First-principles data

Crystal; System; Method; Remark; Reaction energy relative to isolated adsorbed species, without coadsorbate interactions [eV]
the reaction CCHCHCHCH(C)O* → CCHCCHCH(C)O* + H* on Ru(10-15); -; optB88-vdW//rev-vdW-DF2; not checked against measurements; 0.46
splitting of SiH2OC(CH3)(CHC(CH3)(O))* on Mo(110) into co-product adsorbates acetylacetonate (acac*) and SiH2*; acac: acetylacetonate; optB88-vdW//rev-vdW-DF2; not checked against measurements; -0.63